{"compound": "CaVO2(PO4)", "space_group": "P21/c", "method": "r2SCAN shifted to the HSE06 gap", "n_∞": 1.95, "high-frequency dielectric constant ε_∞": 3.81, "refractive index at 589 nm": 2.01, "optical anisotropy Δn in the long-wavelength limit": 0.137, "589 nm birefringence": 0.153, "V_d": 22}